* Hf3ZrO8 (C2/m), Ge substituting for Hf (site 1 of 2), 1 in 12: DD-r2SCANH calculated max. energy gap near E_F 5.757 eV, calculated E_LUMO − E_HOMO 5.757 eV
* 2H-YCuO2 (P63/mmc, #194), W_Cu defect, 1/8 substitution: HSE06 hybrid DFT (remark: doubtful: the run may have ended in a false, metastable or unconverged electronic or spin state) calculated max. energy gap near E_F 0.683 eV, calculated E_LUMO − E_HOMO 0.000 eV; vs expt.: undoped YCuO2 (phase not stated): optical gap = 3.5 eV
* monoclinic ordered Mg0.125Zn0.875O (C2, #5), neutral V_Zn defect (site 2 of 4), 32-atom simulation cell: r2SCAN meta-GGA calculated max. energy gap near E_F 1.572 eV, calculated E_LUMO − E_HOMO 0.000 eV
* cubic ordered Mg0.75Hg0.25Se (P-43m, #215), As_Se defect, 1/16 substitution: HSE06 hybrid DFT calculated max. energy gap near E_F 1.944 eV, calculated E_LUMO − E_HOMO 0.000 eV